First-principles data

Calculations on a nanosheet of GeSSe (#156) (1-layer slab) with PBEsol+D3 (remark: doubtful) yield an IP of 6.0 eV.
With r2SCAN meta-GGA, we obtain for the caesium triiodide (001) surface (#62) (5.0-Å-thick slab) an IP of 6.3 eV.